First-principles data

[LDA] RbNaMg2F6 (space group P4/mmm): CBM effective mass = 0.52 m₀
[revPBE] SrZrO3 (space group Pm-3m), same cell size and shape as SrTiO3: CBM effective mass = 0.44 m₀
[rVV10] Sn2S3Se, sheet (remark: doubtful): electron affinity (EA) = 5.64 eV
[r2SCAN] Ge2STe (space group Cm), +2% biaxial strain in the (001) plane (remark: doubtful): a = 7.858 angstrom
[LDA] Li2CoRhO4 (space group C2/m): calculated VBM–CBM gap = 0.80 eV
[MS2] Ti4Nb2CN5 (space group P-3m1) (remark: doubtful: it includes the strain energy of another functional's geometry): formation energy per atom = -1.41 eV atom⁻¹
[PBEsol] ScInAlN3 (space group I4mm), +1.5% biaxial strain in the (001) plane: cell volume per atom = 11.1 Å3/atom
[LDA] LaScO3 (space group P3m1): formation energy per atom = -3.68 eV atom⁻¹